wurtzite AlN in P6<sub>3</sub>mc, W-for-Al substitution, charge 0, spin 3/2, about Cs symmetry, nucleus: N with 3 Al at 1.87 to 1.89 Å and 1 W at 2.00 Å, 2.0 Å from the atom with the most spin, mean of 2 alike
functional: r2SCAN on HSE06 geometries
remark: the ground state is unsure
quadrupole coupling eQVzz/h of ¹⁴N: -0.57 MHz
net spin on the atom (in its Voronoi cell): 0.130 electrons

h-BN, N on the B site, at the measured lattice, charge -1, spin 1/2, about Cs symmetry, nucleus: N with 2 B at 1.38 Å, 2.19 Å from the atom with the most spin
functional: r2SCAN on HSE06 geometries
remark: a lower, rearranged state exists; the sign means little, as η is near 1
quadrupole coupling eQVzz/h of ¹⁴N: -1.97 MHz